Calculated properties

Q: What does r2SCAN give for Sc$_4$SbS$_4$ [#87] (constrained to the Sc$_4$AsS$_4$ lattice)?
A: The electrical resistivity at 300 K is 34.8 μΩ cm.

Q: What does PBEsol give for TiV$_2$Ir [#131]?
A: The electrical resistivity at 300 K is 24.8 μΩ cm.

Q: What does PBEsol give for Ti$_2$AlN [#160]?
A: The electrical resistivity at 300 K is 18.1 μΩ cm.
Experimentally, Ti2AlN (MAX phase, P63/mmc) has a resistivity of 35.002 μΩ cm (polycrystal, conductivity of a pellet).

Q: What does PBEsol give for SrZnSi [#194] (remark: doubtful)?
A: The electrical resistivity at 300 K is 57.1 μΩ cm.

Task: estimate the r2SCAN result for MgNiP [#139].
Answer: electrical resistivity at 300 K 11.0 μΩ cm

Q: What does r2SCAN give for Ti$_4$GaSi [#97]?
A: The electrical resistivity at 300 K is 33.1 μΩ cm.

Task: estimate the PBEsol result for HfNi$_2$Si$_2$ [#139] (uniaxial [001] strain of +2%, laterally clamped).
Answer: electrical resistivity at 300 K 12.8 μΩ cm

Task: estimate the r2SCAN result for CaZnSn [P63/mmc] (on the lattice of BaZnSn) (remark: doubtful).
Answer: electrical resistivity at 300 K 373.1 μΩ cm